a-InGaZnO₄ obtained at a quenching rate of 270 K ps⁻¹, Ga atom (neighbours O at 1.84, 1.91 and 1.96 Å; H at 1.56 Å; nearest metal Zn at 3.02 Å; 1.56 Å from the defect) at interstitial H (charge -1; as H on metal; nearest metals Ga at 1.6 Å, Zn at 2.5 Å, Zn at 2.8 Å, Ga at 3.1 Å and Ga at 3.2 Å)
functional: r2SCAN meta-GGA
remark: not checked against measurements; a learned potential made the glass; usually not the lowest form at this charge; without the cell's charged background, about 0.2 eV higher per unit of positive charge; with the core hole its sign may differ
Ga 1s BE shift (initial state only) vs. mean Ga BE of the defect-free film: -0.42 eV
initial-state ΔBE(Ga 1s) vs. the same atom without the defect: -0.38 eV